Calculated properties

Compound, Space group, System, Functional, Result
InAl2P3, Imm2, "neutral P vacancy (next to 2 Al and 2 In), 30-atom simulation cell, with respect to the elemental phases", DFT-PBEsol, formation energy 3.1 eV
WMoO4, Cm, "sheet, 1 layer", PET-OMAD-S+D3(BJ) (machine-learned potential), energy of cleavage 0.5 J m⁻²